LDA run on Ni6InSb [P4/mmm] (remark: doubtful: it includes the strain energy of another functional's geometry) finished: E_f = -0.16 eV per atom
r2SCAN run on rhombohedral V2ZrC2 [R-3m, no. 166] finished: E_f = -0.66 eV per atom
r2SCAN run on rhombohedral CdPbSTe [R3m, no. 160] finished: E_f = -0.48 eV per atom
HSE06+D3(BJ) run on trigonal GaAuSTe [P3m1, no. 156] finished: computed band gap E_g = 0.00 eV
vdW-DF3-opt1 run on trigonal Al3B5N5P3 [P3m1, no. 156] finished: near-Fermi-level density of states (DOS, window half-width ≈ 0.4 eV) = 0.291 states/eV per atom
MACE-MPA-0 (machine-learned potential) run on rhombohedral Al4CuCo2Ni [R-3m, no. 166] finished: elastic stiffness c44 = 60.70 GPa, Hill-averaged Poisson ratio = 0.321, polycrystalline longitudinal sound velocity = 6.633 km s⁻¹, shear sound speed (polycrystalline) = 3.408 km s⁻¹, elastic Debye temperature θ_D = 496.7 K
HSEsol run on cubic AgRh7 [Fm-3m, no. 225], under biaxial strain of +2.4% in the (001) plane, other dimensions fixed finished: near-Fermi-level density of states (DOS, window half-width ≈ 0.2 eV) = 0.913 states/eV per atom, strain-induced change in total energy = 27.94 meV atom⁻¹, half-trace of the in-plane stress tensor (compression negative) = 12.88 GPa
r2SCAN run on NaLiBeGeSe4 [I-4] finished: computed band gap E_g = 2.43 eV
r2SCAN+D3(BJ) run on trigonal Mo2NbS4Se2 [P3m1, no. 156] finished: a-axis lattice constant = 3.259 Å, c = 19.27 Å, density = 5.351 g/cm3, nearest-neighbor distance averaged over all atoms = 2.467 Å
PET-OMat-S (machine-learned potential) run on tetragonal Zn3FeLu4 [P4/mmm, no. 123] finished: E_f = -0.26 eV per atom
r2SCAN run on tetragonal LaBaO [P4/nmm, no. 129] finished: mean atomic volume = 40.2 Å^3/atom
r2SCAN run on scheelite-type BaWO4 [I41/a], -2% biaxial strain in the (100) plane finished: mean atomic volume = 16.6 Å^3/atom
HSE06 run on monoclinic CrCu2Ag2Te4 [C2/m, no. 12], constrained to the Na2Cu2CrTe4 lattice finished: computed band gap E_g = 0.00 eV
rev-vdW-DF2 run on monoclinic AlB2N3 [C2/m, no. 12], P = 0.5 GPa finished: effective mass of electrons = 0.64 mₑ
MACE-MPA-0 (machine-learned potential) run on tetragonal In3AgN2Se2 [P-4m2, no. 115] (remark: without LO-TO splitting) finished: highest Γ-point phonon frequency = 469 cm⁻¹
PET-OMat-S (machine-learned potential) run on trigonal MnLaSbO6 [P312, no. 149], P = 3 GPa finished: mean atomic volume = 13.3 Å^3/atom